optPBE-vdW run on Mn₅NiS₈ (space group I4̄m2), Zn at the Mn position (Zn_Mn) (4-fold site), site fraction 1/10 (remark: doubtful: the average over energy may be far from the value at the Fermi level itself, and can even change the other way) finished: spin polarization near the Fermi level = -48.87 %
SOGGA run on FeCoNi₄(110) slab (space group Pmm2), 6.0 Å thick film (remark: doubtful) finished: spin polarization near the Fermi level = -70.20 %
AM05 run on TiNb₂Mn₃(110) slab (space group P4/mmm), 8.5 Å thick film finished: spin polarization near the Fermi level = -23.57 %, maximum atom-resolved spin moment = 1.505 μ_B
GGA-PBEsol run on Sc₅RhIn₄(101) slab (space group P4/mmm), 12.5 Å thick film (remark: doubtful) finished: spin polarization near the Fermi level = 4.34 %
r²SCAN run on TaCrAlC (space group P63mc), (10-10) surface, 5.1 Å film (remark: doubtful) finished: spin polarization near the Fermi level = -2.57 %
optB88-vdW run on HfMnPd₁₄ (space group P4/mmm), neutral Hf-on-Pd antisite defect (Hf_Pd) (site 2 of 5), periodic cell with 32 atoms finished: spin polarization near the Fermi level = -0.87 %, net spin magnetic moment per cell = 8.461 μ_B, maximum atom-resolved spin moment = 3.924 μ_B
GGA-PBEsol run on VFe4Al3 (space group P4/mmm), Sn substituting for Al (site 2 of 2), 1 in 12 (remark: doubtful: the average over energy may be far from the value at the Fermi level itself, and can even change the other way) finished: spin polarization near the Fermi level = -39.67 %
r²SCAN run on Ti₂MnIr₂CoAl₂ (space group P4̄m2) (remark: doubtful: the run may have ended in a false, metastable or unconverged electronic or spin state) finished: spin polarization near the Fermi level = -11.13 %
GGA-PBEsol run on Cu3Au-type MnPt₃, Ni at the Mn position (Ni_Mn), site fraction 1/8 (remark: doubtful) finished: spin polarization near the Fermi level = 21.57 %, net spin magnetic moment per cell = 29.97 μ_B
LDA run on Co5Ga4Al (space group P4/mmm), (101) surface, 11.1 Å film (remark: doubtful) finished: spin polarization near the Fermi level = -30.46 %
r2SCAN+rVV10 run on CoAgCu4 (space group P4mm), (110) surface, 3.7 Å film (remark: doubtful) finished: spin polarization near the Fermi level = -36.64 %
GGA-PBEsol run on Ti₂CrRh₂CoAl₂ (space group P4̄m2), Pt at the Rh position (Pt_Rh) (site 1 of 2), site fraction 1/8 (remark: doubtful: the average over energy may be far from the value at the Fermi level itself, and can even change the other way) finished: spin polarization near the Fermi level = -66.78 %
LDA run on Ni₁₃Au₃ (space group Amm2), Li at the Au position (Li_Au) (next to 2 Au and 10 Ni), site fraction 1/6 (remark: doubtful: the average over energy may be far from the value at the Fermi level itself, and can even change the other way) finished: spin polarization near the Fermi level = -58.00 %
HISS run on CuAu-I-type PtMn, W at the Pt position (W_Pt), site fraction 1/16 finished: spin polarization near the Fermi level = -1.49 %, net spin magnetic moment per cell = 1.569 μ_B
r2SCAN+rVV10 run on Ti3Ag2Al (space group P4/mmm) finished: spin polarization near the Fermi level = 10.84 %, maximum atom-resolved spin moment = 0.893 μ_B
N12 run on Ba₃LaFe₂O₉ (space group P3̄m1), neutral La-on-Ba antisite defect (La_Ba) (12-fold site), periodic cell with 30 atoms finished: spin polarization near the Fermi level = -91.40 %, net spin magnetic moment per cell = 8.999 μ_B, maximum atom-resolved spin moment = 1.797 μ_B
r²SCAN run on NiCu(001) slab (space group C2/m), 4.2 Å thick film (remark: doubtful) finished: spin polarization near the Fermi level = -65.54 %
GGA-PBEsol run on Ag2NiO2 (space group R-3m) (remark: doubtful) finished: spin polarization near the Fermi level = 37.32 %
LDA run on FeZn₂(110) slab (space group I4/mmm), 7.3 Å thick film (remark: doubtful) finished: spin polarization near the Fermi level = -35.75 %
r²SCAN run on MnRh₂Ga(110) slab (space group Fm3̄m), 6.3 Å thick film (remark: doubtful) finished: spin polarization near the Fermi level = 46.02 %
rVV10 run on Eu₃Bi₂S₄F₄ (space group I4/mmm), 2D slab, layer number N = 1 finished: spin polarization near the Fermi level = 92.12 %, maximum atom-resolved spin moment = 6.657 μ_B
r²SCAN run on SrMoF₆ (space group I4/m) finished: spin polarization near the Fermi level = 100 %, maximum atom-resolved spin moment = 1.741 μ_B
r²SCAN run on RbMnVCl₆ (space group P312) finished: spin polarization near the Fermi level = 100 %, maximum atom-resolved spin moment = 4.523 μ_B
vdW-DF2 run on Ba₂Cu₂CoO₂S₂ (space group I4/mmm) (remark: doubtful) finished: spin polarization near the Fermi level = -64.45 %